Computed values

Task: estimate the LAK on r2SCAN geometries result for an O atom (bonded to 2 Ga at 1.79 to 1.83 Å) in Ga2O3 (amorphous) (defect-free, melt-quenched sample 5) (remark: such values missed their lab check; a learned potential made the glass).
Answer: C_Q (e²qQ/h) of ¹⁷O 5.12 MHz